{"formula": "InGaZnO4 quenched into the amorphous state at 270 K ps⁻¹", "case": "Zn atom (neighbours O at 1.92, 1.92, 1.95 and 2.11 Å; H at 1.70 Å; nearest metal Ga at 2.74 Å; 1.7 Å from the defect) at interstitial H (charge 0; as H on metal; nearest metals Zn at 1.7 Å, Ga at 2.4 Å, Zn at 2.5 Å, Ga at 2.8 Å and In at 3.0 Å)", "xc": "LAK on r2SCAN geometries", "remark": "a learned potential made the glass; the structure isn't a minimum in HSE06; the isotropic part lacks core polarization; this form is never the stable one in HSE06", "contact hyperfine coupling to the Zn-67 nucleus [MHz]": -52.4, "⁶⁷Zn hyperfine coupling Axx (smallest-magnitude principal value) [MHz]": -36.5, "intermediate-magnitude principal value of the ⁶⁷Zn hyperfine tensor [MHz]": -47.7, "⁶⁷Zn hyperfine principal value (largest in magnitude) [MHz]": -72.9}
{"formula": "amorphous Ga-Zn oxide (Ga:Zn = 1:5)", "case": "Zn atom (neighbours O at 1.82, 1.87 and 2.02 Å; nearest metal Ga at 2.86 Å; 2.08 Å from the defect) at an O vacancy holding one H (charge 0; as H on metal; the missing O was bonded to 1 Ga and 3 Zn; nearest metals Ga at 1.7 Å, Zn at 2.1 Å, Zn at 2.1 Å, Zn at 2.5 Å and Ga at 3.2 Å)", "xc": "LAK on r2SCAN geometries", "remark": "not checked against measurements; a learned potential made the glass; the isotropic part lacks core polarization; this form is never the stable one in HSE06", "contact hyperfine coupling to the Zn-67 nucleus [MHz]": -16.4, "⁶⁷Zn hyperfine coupling Axx (smallest-magnitude principal value) [MHz]": -10.1, "intermediate-magnitude principal value of the ⁶⁷Zn hyperfine tensor [MHz]": -17.4, "⁶⁷Zn hyperfine principal value (largest in magnitude) [MHz]": -21.7}